Compound  Symmetry  Case  Functional  Average screening-induced shift of the carbon 1s level [eV]
Cs3C14 (cesium carbide)  #12  element: C  DFT (r2SCAN)  -0.78